Computed values

r²SCAN+rVV10 run on HfSn2O6 in I4/mmm finished: net spin moment = 0.00 μ_B/atom
r²SCAN run on ordered W0.5Mo1.5N3 in P-31m finished: net spin moment = 0.00 μ_B/atom